Simulation summary

| crystal | space group | system | theory | remark | result |
|---|---|---|---|---|---|
| Cs$_3$CdCl$_5$ | I4/mcm | keeping the Cs$_3$ZnCl$_5$ lattice | PBEsol | - | average nearest-neighbor distance ⟨d$_{NN}$⟩ 2.863 Å; mean Cd-site bond distance (CN = 4) 2.437 Å |
| strontium stannate (SrSnO$_3$) | P4/mbm | -2.25% (001) biaxial strain, out-of-plane dimension fixed | PBE | - | average nearest-neighbor distance ⟨d$_{NN}$⟩ 2.159 Å; min. Sr–1NN distance 2.581 Å; largest Sr–ligand distance in the first coordination shell 2.808 Å |
| TiWN$_2$ | P$\bar{6}$m2 | keeping the HfWN$_2$ lattice | PBE | - | average nearest-neighbor distance ⟨d$_{NN}$⟩ 2.221 Å; mean Ti-site bond distance (CN = 6) 2.322 Å |
| HfSnS$_2$Se$_2$ | - | sheet, +1.5% equibiaxial in-plane strain | PBEsol | - | average nearest-neighbor distance ⟨d$_{NN}$⟩ 2.599 Å; thickness d from the bottommost to the topmost atom 3.223 Å; min. S–1NN distance 2.555 Å; largest S–ligand distance in the first coordination shell 2.591 Å |
| SrNbO$_3$ | Pm$\bar{3}$m | keeping the SrTiO$_3$ lattice | PBEsol | - | average nearest-neighbor distance ⟨d$_{NN}$⟩ 2.111 Å; mean Nb-site bond distance (CN = 6) 1.949 Å |
| GeTe | - | sheet, +3% biaxial strain in its plane | PBEsol | - | average nearest-neighbor distance ⟨d$_{NN}$⟩ 2.694 Å; thickness d from the bottommost to the topmost atom 2.948 Å; min. Ge–1NN distance 2.694 Å; largest Ge–ligand distance in the first coordination shell 3.281 Å |
| titanium dioxide (TiO$_2$) | P4$_2$/nmc | keeping the HfO$_2$ lattice | PBE | - | average nearest-neighbor distance ⟨d$_{NN}$⟩ 1.960 Å; mean Ti-site bond distance (CN = 4) 1.960 Å |
| SnSeTe | P-3m1 | on the lattice of MoSeTe | rVV10 | - | average nearest-neighbor distance ⟨d$_{NN}$⟩ 2.880 Å; mean Sn-site bond distance (CN = 6) 2.970 Å |
| Ru2P | Pnma | +1% biaxial strain in the (001) plane, other dimensions held | PBEsol | - | average nearest-neighbor distance ⟨d$_{NN}$⟩ 2.276 Å; min. Ru–1NN distance 2.266 Å; largest Ru–ligand distance in the first coordination shell 2.513 Å |
| 2H-aluminum nitride | - | +1.5% (0001) biaxial strain, out-of-plane dimension fixed | PBE | - | average nearest-neighbor distance ⟨d$_{NN}$⟩ 1.924 Å; min. Al–1NN distance 1.924 Å; largest Al–ligand distance in the first coordination shell 1.926 Å |
| Al4N3F3 | C2 | +2% biaxial strain in the (001) plane, other dimensions held | PBE | - | average nearest-neighbor distance ⟨d$_{NN}$⟩ 1.895 Å; min. Al–1NN distance 1.869 Å; largest Al–ligand distance in the first coordination shell 2.246 Å |
| NiO | - | sheet | PBEsol | - | average nearest-neighbor distance ⟨d$_{NN}$⟩ 1.887 Å; thickness d from the bottommost to the topmost atom 0.031 Å; unit-cell parameter a 3.774 Å; mean Ni-site bond distance (CN = 4) 1.887 Å |
| Ni3Sn2Bi2 | C2/m | +1.5% biaxial strain in the (001) plane, other dimensions held | PBEsol | - | average nearest-neighbor distance ⟨d$_{NN}$⟩ 2.655 Å; min. Sn–1NN distance 2.656 Å; largest Sn–ligand distance in the first coordination shell 2.793 Å |
| antimony(III) telluride (Sb$_2$Te$_3$) | - | sheet | PBE | - | average nearest-neighbor distance ⟨d$_{NN}$⟩ 2.928 Å; thickness d from the bottommost to the topmost atom 6.523 Å; unit-cell parameter a 4.295 Å; cell length b 10.77 Å; average distance from the Te site to the atoms in its nearest-neighbour shell 2.985 Å |
| Cs2SiP2 | Ibam | -1.5% uniaxial strain along [010], other dimensions held | PBEsol | - | average nearest-neighbor distance ⟨d$_{NN}$⟩ 2.745 Å; min. Si–1NN distance 2.278 Å; largest Si–ligand distance in the first coordination shell 2.278 Å |
| manganese dioxide (MnO$_2$) | P4$_2$nm | -3% (001) biaxial strain, out-of-plane dimension fixed | PBE | - | average nearest-neighbor distance ⟨d$_{NN}$⟩ 1.845 Å; min. Mn–1NN distance 1.845 Å; largest Mn–ligand distance in the first coordination shell 1.880 Å |
| perite (PbBiO$_2$Cl) | - | +6.75% [010]/[001] shear strain | PBE | - | average nearest-neighbor distance ⟨d$_{NN}$⟩ 2.474 Å; min. Bi–1NN distance 2.239 Å; largest Bi–ligand distance in the first coordination shell 2.257 Å |
| Ca$_3$AsPO$_8$ | R3m | uniaxial ε_[11$\bar{2}$0] = +3%, ε$_⊥$ = 0 | PBEsol | - | average nearest-neighbor distance ⟨d$_{NN}$⟩ 1.779 Å; min. O–1NN distance 1.542 Å; largest O–ligand distance in the first coordination shell 1.712 Å |
| TaNbWC$_3$ | P3m1 | -1.5% (0001) biaxial strain, out-of-plane dimension fixed | r2SCAN | - | average nearest-neighbor distance ⟨d$_{NN}$⟩ 2.184 Å; min. Ta–1NN distance 2.191 Å; largest Ta–ligand distance in the first coordination shell 2.211 Å |
| CaTi$_2$O$_4$ | Cmcm | uniaxial ε_[010] = +1.6%, ε$_⊥$ = 0 | PBE | - | average nearest-neighbor distance ⟨d$_{NN}$⟩ 2.068 Å; min. Ti–1NN distance 1.979 Å; largest Ti–ligand distance in the first coordination shell 2.136 Å |
| GaAl$_2$InO$_6$ | Cm | +2% (001) biaxial strain, out-of-plane dimension fixed | PBE | - | average nearest-neighbor distance ⟨d$_{NN}$⟩ 1.906 Å; min. Al–1NN distance 1.807 Å; largest Al–ligand distance in the first coordination shell 2.131 Å |
| halite (sodium chloride) | - | - | r2SCAN | doubtful | average nearest-neighbor distance ⟨d$_{NN}$⟩ 2.790 Å |
| 3C-germanium carbide | - | +3% (001) biaxial strain, out-of-plane dimension fixed | PBEsol | - | average nearest-neighbor distance ⟨d$_{NN}$⟩ 2.016 Å; min. Ge–1NN distance 2.016 Å; largest Ge–ligand distance in the first coordination shell 2.016 Å |
| SbB$_7$N$_8$ | P$\bar{6}$m2 | keeping the AlB$_7$N$_8$ lattice | r2SCAN+D3(BJ) | - | average nearest-neighbor distance ⟨d$_{NN}$⟩ 1.502 Å; mean Sb-site bond distance (CN = 3) 1.502 Å |